DFT results

At the r2SCAN level, ZrCo₆Ge₃Si₃ in P-6m2, hexagonal (biaxially strained by +1.6% in the (0001) plane) (remark: doubtful: the average over energy may be far from the value at the Fermi level itself, and can even change the other way) shows a density of states within about 0.4 eV of the Fermi energy of 0.554 states/eV per atom.
At the r2SCAN level, intermetallic Ni₅CuAl₆ in Cmmm, orthorhombic (sheared by +3.6% between the [001] and [100] axes) shows a density of states within about 0.4 eV of the Fermi energy of 0.333 states/eV per atom.
At the PBE level, intermetallic IrNi₅Cu₂Al₈ in Cmmm, orthorhombic (+2.4% strain along the [100] axis, no transverse cell relaxation) shows a density of states within about 0.4 eV of the Fermi energy of 0.373 states/eV per atom.
At the r2SCAN level, the ruthenium cobalt nickel silicide RuCoNi₂Si₈ in R3m, rhombohedral shows a density of states within about 0.4 eV of the Fermi energy of 0.245 states/eV per atom.
At the PW91 level, intermetallic Al₁₃Os₄ in C2/m, monoclinic shows a density of states within about 0.4 eV of the Fermi energy of 0.252 states/eV per atom.
According to PBE, orthorhombic TiNiSi (P = 6 GPa) has a density of states within about 0.4 eV of the Fermi energy of 0.528 states/eV per atom.
According to PBE+D3(BJ), Mo3ReS7Te in Cm (+1.5% biaxial strain in the (100) plane) has a density of states within about 0.4 eV of the Fermi energy of 0.248 states/eV per atom, a strain energy Es of 5.201 meV atom⁻¹ and an average of the two in-plane principal stresses (tension taken as positive) of 3.046 GPa.
At the PBE level, the hafnium zirconium tantalum silicide Hf₄ZrTa₅Si₆ in P3, trigonal (biaxially strained by +2.4% in the (0001) plane) shows a density of states within about 0.4 eV of the Fermi energy of 0.636 states/eV per atom.